First-principles data

r2SCAN+rVV10 with HSE06 band edges run on Pbam PbZrO3(001) on I-42d ZnSnAs2(100) finished: valence band lineup (film measured from the substrate) = -1.87 eV, conduction band lineup (film measured from the substrate) = 1.02 eV
r2SCAN+rVV10 with HSE06 band edges run on RbI(110)/cubic GeTe(110) finished: valence band lineup (film measured from the substrate) = -2.09 eV, conduction band lineup (film measured from the substrate) = 2.24 eV